crystal  symmetry  case  functional  computed smallest valence-to-conduction band gap at the same k-point [eV]
AsIn3P2  Cm  50% unlike-species pairs, Cm ordering  GW (G0W0@PBE)  0.771
Ge3Si5  P3m1  -  GW (G0W0@PBE)  1.166
HfO6Pb2Zr  P4/mmm  -  AM05  2.405
ClHLi2O  Pnma  -  PBE0@PBE  7.634